Calculated properties

Within r2SCAN meta-GGA, a Zn atom (bonded to 4 O; 3.01 Å from the defect) at interstitial H (charge -1; as H on metal; nearest metals In at 1.8 Å, In at 1.9 Å, Zn at 2.8 Å, Zn at 3.0 Å and Zn at 3.3 Å) in amorphous InGaZnO4 of low density (5.24 g/cm³) (remark: such values missed their lab check; a learned potential made the glass; usually not the lowest form at this charge; includes a lasting rearrangement of the glass) is found to have a ⁶⁷Zn NQCC (C_Q) of -43.8 MHz and an EFG tensor asymmetry of 0.80.